Calculated properties

Task: estimate the SevenNet-l3i5 (machine-learned potential) result for Pt3Zn4 (space group R-3m).
Answer: lowest ω_opt(Γ) (< 0 if imaginary) 48.85 1/cm

Q: What does DFT (PBEsol) give for monoclinic InO4Ta?
A: The lowest ω_opt(Γ) (< 0 if imaginary) is 106.2 1/cm, the mean high-frequency relative permittivity is 4.936 and the long-wavelength index of refraction (isotropic average) is 2.222.

Task: estimate the HSE06 hybrid DFT result for Zr2Cu2GeSiSb2 (space group P-4m2).
Answer: lowest ω_opt(Γ) (< 0 if imaginary) 77.04 1/cm

Task: estimate the vdW-DF2 result for YSc2AlC (yttrium scandium aluminum carbide) (space group No. 123).
Answer: lowest ω_opt(Γ) (< 0 if imaginary) 125.1 1/cm

Q: What does PET-OMat-S (machine-learned potential) give for Rh6Cu3AlIn2 intermetallic (space group No. 12)?
A: The lowest ω_opt(Γ) (< 0 if imaginary) is 53.48 1/cm.

Q: What does r2SCAN meta-GGA give for UFe2Si2 (uranium iron silicide) (space group No. 139) (under biaxial strain of +2.25% in the (001) plane) (remark: doubtful)?
A: The lowest ω_opt(Γ) (< 0 if imaginary) is 94.06 1/cm.

Task: estimate the rVV10 result for C28H14I2N4 (space group No. 2).
Answer: lowest ω_opt(Γ) (< 0 if imaginary) 42.10 1/cm

Task: estimate the SevenNet-0 (machine-learned potential) result for CaTiPb2O6 (space group F-43m).
Answer: lowest ω_opt(Γ) (< 0 if imaginary) -203.4 1/cm

Task: estimate the PET-MAD-S 1.6 (machine-learned potential) result for Hf4RhCu intermetallic (space group No. 65).
Answer: lowest ω_opt(Γ) (< 0 if imaginary) 69.65 1/cm

Q: What does DFT (PBEsol) give for NbCu2 intermetallic (space group No. 71)?
A: The lowest ω_opt(Γ) (< 0 if imaginary) is 126.6 1/cm.

Task: estimate the PET-OMat-S (machine-learned potential) result for RuCo intermetallic (space group No. 51).
Answer: lowest ω_opt(Γ) (< 0 if imaginary) 140.2 1/cm

Q: What does r²SCAN+D3(BJ) give for C10H6N4O4 (space group No. 69) (at 1 GPa)?
A: The lowest ω_opt(Γ) (< 0 if imaginary) is 89.28 1/cm.

Q: What does DFT (PBEsol) give for Ce2CoNiN (cerium cobalt nickel nitride) (space group No. 123)?
A: The lowest ω_opt(Γ) (< 0 if imaginary) is -63.23 1/cm.

Task: estimate the r2SCAN meta-GGA result for Lu2ScAlO6 (lutetium scandium aluminum oxide) (space group No. 12).
Answer: lowest ω_opt(Γ) (< 0 if imaginary) -61.71 1/cm, mean high-frequency relative permittivity 4.153 and long-wavelength index of refraction (isotropic average) 2.038

Q: What does DFT (PBEsol) give for Ti3Fe2Ag intermetallic (space group No. 123)?
A: The lowest ω_opt(Γ) (< 0 if imaginary) is 75.23 1/cm.

Task: estimate the PET-OMat-S (machine-learned potential) result for Co4AgCu intermetallic (space group No. 38).
Answer: lowest ω_opt(Γ) (< 0 if imaginary) 104.3 1/cm

Task: estimate the MACE-MPA-0 (machine-learned potential) result for ordered Ta0.5Nb0.5Fe2 (space group No. 164).
Answer: lowest ω_opt(Γ) (< 0 if imaginary) 71.32 1/cm

Q: What does GFN1-xTB (tight binding) give for CGe4Si7 (space group No. 156)?
A: The lowest ω_opt(Γ) (< 0 if imaginary) is -42.64 1/cm.

Q: What does DFT (PBEsol) give for SrCaMgPAs (space group Cmc21)?
A: The lowest ω_opt(Γ) (< 0 if imaginary) is 80.36 1/cm.

Task: estimate the SevenNet-0 (machine-learned potential) result for LiScRhSb (lithium scandium rhodium antimonide) (space group No. 216).
Answer: lowest ω_opt(Γ) (< 0 if imaginary) 118.9 1/cm

Q: What does PET-OMat-S (machine-learned potential) give for Ru13Sn3 intermetallic (space group No. 221)?
A: The lowest ω_opt(Γ) (< 0 if imaginary) is -160.7 1/cm.

Task: estimate the SevenNet-0 (machine-learned potential) result for BaLi4Y4 intermetallic (space group No. 139).
Answer: lowest ω_opt(Γ) (< 0 if imaginary) -56.29 1/cm

Q: What does r²SCAN+D3(BJ)-ATM give for AuCs2K3O2Te (space group No. 115)?
A: The lowest ω_opt(Γ) (< 0 if imaginary) is 22.87 1/cm, the mean high-frequency relative permittivity is 3.313 and the long-wavelength index of refraction (isotropic average) is 1.820.

Q: What does PET-OMat-S (machine-learned potential) give for Mn4Fe2GaSn intermetallic (space group No. 47)?
A: The lowest ω_opt(Γ) (< 0 if imaginary) is 121.6 1/cm.

Q: What does DFT (PBEsol) give for tetragonal STl (space group No. 140)?
A: The lowest ω_opt(Γ) (< 0 if imaginary) is 18.19 1/cm.

Task: estimate the SevenNet-0 (machine-learned potential) result for ordered Cd0.8Hg0.2O (space group No. 12).
Answer: lowest ω_opt(Γ) (< 0 if imaginary) 63.81 1/cm

Task: estimate the DFT (PBEsol) result for MgSc2SnN4 (magnesium scandium tin nitride) (space group No. 25).
Answer: lowest ω_opt(Γ) (< 0 if imaginary) 83.72 1/cm

Task: estimate the DFT (PBEsol) result for FePtAl2 (space group P4/mmm).
Answer: lowest ω_opt(Γ) (< 0 if imaginary) 136.0 1/cm

Q: What does MACE-MPA-0 (machine-learned potential) give for Hf2CrSi6 (hafnium chromium silicide) (space group No. 21)?
A: The lowest ω_opt(Γ) (< 0 if imaginary) is 101.6 1/cm.

Q: What does EAM (force field) give for Fe3Pt2PdNi6 intermetallic (space group No. 25)?
A: The lowest ω_opt(Γ) (< 0 if imaginary) is 78.62 1/cm.

Task: estimate the r2SCAN meta-GGA result for AlAs4B3 (space group No. 38).
Answer: lowest ω_opt(Γ) (< 0 if imaginary) 90.07 1/cm

Task: estimate the MACE-MPA-0 (machine-learned potential) result for RuGa2 intermetallic (space group No. 123).
Answer: lowest ω_opt(Γ) (< 0 if imaginary) 121.1 1/cm